We ran DFT-r2SCAN on C on O's site next to C on O's site in HfO2 [Pca21] (charge +1, at a 4-fold site of O, C1 symmetry, atom: one of the defect's two C, with 1 C, 4 Hf and 2 O as neighbours) and found that its highest single-atom vibrational wavenumber with all other atoms frozen is 1145 cm⁻¹, its ν̃_E (intermediate-stiffness axis, all other atoms fixed) is 671 cm⁻¹ and its single-atom vibrational frequency in the softest direction with all other atoms frozen is 377 cm⁻¹.

We ran DFT-r2SCAN on the S–B complex (S_C–B_Si) in 4H-SiC (4H polytype, charge +1, Cs symmetry, atom: the defect's B, with 3 C and 1 S as neighbours) and found that its highest single-atom vibrational wavenumber with all other atoms frozen is 693 cm⁻¹, its ν̃_E (intermediate-stiffness axis, all other atoms fixed) is 683 cm⁻¹ and its single-atom vibrational frequency in the softest direction with all other atoms frozen is 559 cm⁻¹.

We ran DFT-r2SCAN on the N–P complex (N_i–P_N) in α-GaN (charge 0, Cs symmetry, atom: the defect's N, with 1 P and 3 Ga as neighbours) and found that its highest single-atom vibrational wavenumber with all other atoms frozen is 851 cm⁻¹, its ν̃_E (intermediate-stiffness axis, all other atoms fixed) is 718 cm⁻¹ and its single-atom vibrational frequency in the softest direction with all other atoms frozen is 390 cm⁻¹.

When the vacancy–P complex (V_Te–P_Te) in zinc-blende CdTe [F-43m] (charge +1, Cs symmetry, atom: the defect's P, with 4 Cd as neighbours) is calculated with DFT-r2SCAN, the highest single-atom vibrational wavenumber with all other atoms frozen is 314 cm⁻¹, the ν̃_E (intermediate-stiffness axis, all other atoms fixed) is 295 cm⁻¹ and the single-atom vibrational frequency in the softest direction with all other atoms frozen is 258 cm⁻¹.